DFT results

With HSE12, we obtain for Ti2Ru6B in Fm-3m a volume of 13.1 Å³/atom.
Calculations on hexagonal Ba2Mg2Sb2O in P63/mmc, No. 194 with PET-OMat-S (machine-learned potential) yield a shear modulus (Hill average) of 23.43 GPa, a Young's modulus (Hill average) of 58.64 GPa, an elastic constant C11 of 69.89 GPa, an elastic constant C12 of 33.06 GPa, an elastic constant C13 of 22.10 GPa and an elastic constant C33 of 62.20 GPa.
With SevenNet-l3i5+D3(BJ) (machine-learned potential), we obtain for SrVF6 in R-3m (-1% biaxial strain in the (11-20) plane) a volume of 13.0 Å³/atom.
Calculations on Mg2LuAg in F-43m with DFT (r2SCAN) yield a density of states within about 0.2 eV of the Fermi level of 0.532 states/eV per atom, a mean Fermi velocity of 5.306 10⁵ m/s, a Drude plasma energy (mean over directions) of 4.589 eV and a resistivity times mean free path, ρλ (mean over directions) of 14.96 10⁻¹⁶ Ω m².
Calculations on cubic ScRuNiAl intermetallic in F-43m, No. 216 with hybrid DFT (HSE06) yield a density of states within about 0.2 eV of the Fermi level of 0.135 states/eV per atom.
Calculations on monoclinic ZnN2F2 in C2/m, No. 12 with rVV10 yield a volume of 14.1 Å³/atom.
Calculations on wolframite-type scandium tantalate in P2/c, No. 13 with HSE06+BSE yield a binding energy of the lowest direct exciton of 0.698 eV, an energy of the lowest bright exciton of 5.291 eV and a refractive index at 589 nm with excitons of 2.282.
With hybrid DFT (HSE06), we obtain for Ge5Si2C in Cmm2 a computed band gap of 0.00 eV.